{"formula": "wurtzite GaN", "sg": "P63mc", "case": "B on Ga's site next to interstitial F, charge 0, spin 1/2, about Cs symmetry, nucleus: Ga with 4 N at 1.94 to 1.96 Å, 2.97 Å from the atom with the most spin, mean of 2 alike", "xc": "HSE06", "remark": "the isotropic part lacks core polarization", "principal value of A(⁶⁹Ga) closest to zero [MHz]": -2.46, "⁶⁹Ga principal hyperfine coupling constant (second largest in magnitude) [MHz]": -4.07, "⁶⁹Ga A-tensor eigenvalue of largest magnitude [MHz]": -4.32}